DFT results

[r2SCAN+rVV10] triclinic NbSe2ICl (P-1, triclinic): mean Bader basin volume (Nb) = 13.3 Å³, mean Bader basin volume (Se) = 26.8 Å³, mean Bader basin volume (I) = 40.4 Å³, mean Bader basin volume (Cl) = 26.5 Å³
[r2SCAN+rVV10 shifted to the HSE06 gap] triclinic C8H16N6O6S2 (P-1, triclinic): refractive index at 589 nm (at 42° from b) = 1.55, refractive index at 589 nm (at 33° from a) = 1.77, refractive index at 589 nm (at 34° from c) = 1.81
[r2SCAN meta-GGA] BaLaNi4Si2 (P-6m2): electrons per atom (filled shells, Ba 5p) = 6.0, band centre from the Fermi level (filled shells, Ba 5p) = -13.87 eV, electrons per atom (filled shells, La 5d) = 2.1, band centre from the Fermi level (filled shells, La 5d) = -2.53 eV, electrons per atom (filled shells, La 4f) = 0.2, band centre from the Fermi level (filled shells, La 4f) = -1.83 eV
[r2SCAN meta-GGA] Zr2Co3Ge (P63/mmc): volume = 14.1 Å³ per atom
[r2SCAN+rVV10] monoclinic AgBa2O (P21/c, monoclinic): resistivity times mean free path along worst axis = 186 ×10⁻¹⁶ Ω m²
[r2SCAN meta-GGA] hexagonal AlRhZr (P-62m, hexagonal): resistivity times mean free path along worst axis = 27.7 ×10⁻¹⁶ Ω m²
[r2SCAN meta-GGA] CeNiAs (P-6m2): electrons per atom (filled shells, Ce 5d) = 2.3, band centre from the Fermi level (filled shells, Ce 5d) = -2.84 eV, electrons per atom (filled shells, Ce 4f) = 1.2, band centre from the Fermi level (filled shells, Ce 4f) = -0.58 eV, electrons per atom (filled shells, Ni 3d) = 8.9, band centre from the Fermi level (filled shells, Ni 3d) = -1.96 eV
[r2SCAN meta-GGA] cubic AlRhCoMg (F-43m, cubic): permittivity at 633 nm (ε1) = -8.4, permittivity at 633 nm (ε2) = 25
[r2SCAN meta-GGA] SrCu2Sb2 (P4/nmm): states at the Fermi level per eV per atom of its element (Sr 4d) = 0.18, states at the Fermi level per eV per atom of its element (Cu 3d) = 0.14, states at the Fermi level per eV per atom of its element (Sb 5s) = 0.033, states at the Fermi level per eV per atom of its element (Sb 5p) = 0.44
[r2SCAN+U shifted to the HSE06 gap] Magnéli phase Ti6O11 (P-1, triclinic): refractive index at long wavelengths = 2.73, electronic permittivity = 7.45, refractive index at 589 nm = 1.97, birefringence at long wavelengths = 0.771, birefringence at 589 nm = 0.790, onset of direct absorption at 1 per μm = 1.20 eV
[r2SCAN+rVV10 shifted to the HSE06 gap] trigonal CaBa2Te3 (P-3m1, trigonal): calculated onset above band gap = 0.65 eV, onset of direct absorption at 10 per μm = 2.96 eV, direct absorption at 589 nm = 0.00 per μm, efficiency of an ideal solar cell 0.5 μm thick by direct absorption = 4.8 %
[r2SCAN meta-GGA] triclinic Ga5Zn2Ag2 (P-1, triclinic): interband ε2 (3 eV) = 13, interband ε2 (5 eV) = 2.9